Calculated properties

Crystal  Symmetry  Functional  Result
Ni₄Pd  No. 71  r²SCAN  resistivity times mean free path along worst axis 6.77 ×10⁻¹⁶ Ω m²; spin polarisation of current 33 %
Y5Pd2  C2/c  r²SCAN  resistivity times mean free path along worst axis 32.8 ×10⁻¹⁶ Ω m²; spin polarisation of current 2 %
AgAu₄Mg₅  No. 123  r²SCAN  resistivity times mean free path along worst axis 10.7 ×10⁻¹⁶ Ω m²
Ba₂SbTe₅  No. 107  r2SCAN+rVV10  resistivity times mean free path along worst axis 275 ×10⁻¹⁶ Ω m²
Mg5Rh4In  P4/mmm  r²SCAN  resistivity times mean free path along worst axis 18.5 ×10⁻¹⁶ Ω m²
Ca₂P₂Pd₅  No. 123  r²SCAN  resistivity times mean free path along worst axis 30.2 ×10⁻¹⁶ Ω m²
PSeSn₂  No. 166  r²SCAN  resistivity times mean free path along worst axis 13.7 ×10⁻¹⁶ Ω m²
Ga₈Ho₃Ir₃  No. 71  r²SCAN  resistivity times mean free path along worst axis 34.7 ×10⁻¹⁶ Ω m²